First-principles data

PBEsol predicts that Pb7 S4 Se3 [R3m, #160] has a configurational energy relative to the ordered R-3m structure containing 29% unlike pairs of 0.006 meV per atom.

SCAN gives Sc4Al3N7 [R-3m] (R-3m order with 14% unlike pairs) (remark: doubtful: it includes the strain energy of another functional's geometry) a configurational energy relative to the ordered R-3m structure containing 29% unlike pairs of 4.535 meV per atom.